First-principles data

Crystal & Case & Method & Remark & Result \\
\hline
the reaction Rh(acac)(cod)* → Rh(cod)* + acac* on Rh(211) precovered with 11.2 B per nm² & 1.78 nm² cell, acac: acetylacetonate, cod: 1,5-cyclooctadiene & harmonic transition-state theory on optB88-vdW//rev-vdW-DF2 & the same calculation in rev-vdW-DF2 missed its lab check on clean surfaces' barriers; the surface itself rearranges; may be too fast, as any rise to the separated fragments isn't counted & log10 of the forward rate constant in s⁻¹ at 200 °C 8.4; log10 of the forward rate constant in s⁻¹ at 300 °C 9.2; log10 of the forward rate constant in s⁻¹ at 400 °C 9.8 \\
the reaction CoH(PF3)4* → Co(PF3)4* + H* on Co/Si-terminated CoSi(100) precovered with 12.8 Si per nm² & 1.56 nm² cell & r2SCAN+rVV10//rev-vdW-DF2 & this method puts whole depositions too far uphill; the slab's lower magnetic state isn't used & ΔE$_{rxn}$ (species adsorbed separately) -1.09 eV \\